Computed values

KTe (space group P6₃/mmc) / r2SCAN meta-GGA / E_f: -1.00 eV per atom